Crystal  Case  Functional  Remark  Result
Si(100)-(2×1), with one I on each dimer atom  etch step (*Si)2(*SiI)SiI → the surface without it + SiI2(g) (SiI2 leaving, with its neighbour's I), 1.18 nm² cell  r²SCAN+rVV10  this method missed its lab check on barriers; a ligand bridges two atoms, which the equation doesn't show; for the first to leave a perfect terrace; includes the strain of a crowded layer; the saddle may be that of another motion  overall barrier (largest rise from any state to a later one, desorption included) 5.13 eV
chlorine ingress at the (100) face of copper  Cl at 1.7 atoms/nm², initial state the most stable surface site, final state the most stable site 2.15–4.3 Å beneath the surface  BEEF-vdW on rescaled rev-vdW-DF2 geometries  not checked against measurements; a lower route may have been missed; the saddle leads to a state with a displaced host atom  overall barrier (without zero-point energy) 5.40 eV
amorphous SiO2 with an OH coverage of 4.1 nm⁻²  etch step (*O)2Si(OH)2 + HF(g) + NH3(g) → (*O)SiF(OH)2 + *OH + NH3(g) (HF breaking the Si-O back bond, with NH3 as the proton's relay), Si site with initial Si–O bond lengths of 1.60, 1.63, 1.64 and 1.64 Å, cell area 1.45 nm²  HSE06-D3(BJ)//r²SCAN+rVV10  r2SCAN+rVV10 missed its lab check on barriers; a better way to the gas may need less; a higher saddle may lie on the way; one patch of a glass that a learned potential made; one site of one small amorphous model; the saddle covers only a later part of the step; the surface is metastable, as it has a lower form  overall barrier (largest rise from any state to a later one, desorption included) 1.30 eV
bare rutile GeO2(110)  etch step *Ge + *OH + HBr(g) → *Ge-Br + H2O(g) (HBr turning OH into H2O; once the site has reacted with 1 HBr), 1.07 nm² cell  RPBE//r²SCAN+rVV10  not checked against measurements; a better way to the gas may need less; sensitive to the slab's thickness  overall barrier (largest rise from any state to a later one, desorption included) 1.20 eV
bixbyite Y2O3(111) with a bridging hydroxyl coverage of 3.1 OH/nm²  reaction O-Y(MeCp)2* + H2O → O-Y(MeCp)(OH)* + MeCpH (co-reactant's ligand exchange; following O-H* + Y(MeCp)3 → O-Y(MeCp)2* + MeCpH; the grafted Y is bonded to one O and one OH of the surface), 1.94 nm² simulation cell  r²SCAN+rVV10  this method missed its lab check on barriers; the barrier may be largely the molecule's release from another site; the path ends above the lowest product, and the step's own rise may be far lower  overall barrier (largest rise from any state to a later one, desorption included) 1.43 eV
sulfur ingress at the (111) face of palladium  sulfur coverage 1.7 nm⁻², from the most favorable site on the surface to the most favorable one at most 2.15 Å beneath it  RPBE on rescaled rev-vdW-DF2 geometries  not checked against measurements  overall barrier (without zero-point energy) 1.47 eV
hydroxylated monoclinic HfO2(-111), with 2.3 terminal OH and 2.3 bridging OH per nm²  reaction O-H* + NbCl5 → O-NbCl4* + HCl (first ligand exchange), computational cell spanning 1.31 nm^2  rev-vdW-DF2//r²SCAN+rVV10  r2SCAN+rVV10 missed its lab check on barriers; a surface atom is also pulled from its site; other bonds change too; the path ends above the lowest product, and the step's own rise may be far lower; the saddle covers only part of the step  overall barrier (largest rise from any state to a later one, desorption included) 1.29 eV
outward H diffusion at the Mo/Si-terminated (110) facet of tetragonal MoSi2  9.3 H/nm² adlayer (5/cell), weakest-bound atom, 2.15–4.3 Å deep → subsurface ≤ 2.15 Å deep, most stable site of each range, rest on the surface  BEEF-vdW on rescaled rev-vdW-DF2 geometries  not checked against measurements  overall barrier (without zero-point energy) 0.43 eV